Formula & Theory & Remark & E_elec(products) − E_elec(reactants) [eV] & Reaction free energy at 200 °C with each gas at 1 bar [eV] & Reaction free energy at 300 °C with each gas at 1 bar [eV] & Reaction free energy at 400 °C with each gas at 1 bar [eV] \\
\hline
conversion of gaseous Pt(CH2CHCH2)2 + H2O2 into solid Pt and gaseous 2 CH2CCH2 + 2 H2O & r2SCAN+rVV10//rev-vdW-DF2 & this method missed its lab check, putting depositions too far uphill & -1.60 & -3.34 & -3.67 & -3.99 \\
reaction TiCpCl3(g) + Si3H8(g) → TiSi2(s) + CpH(g) + SiCl2(g) + 3 H2(g) + HCl(g) & r2SCAN+rVV10//rev-vdW-DF2 & this method missed its lab check, putting depositions too far uphill & 3.06 & 0.70 & 0.25 & -0.19 \\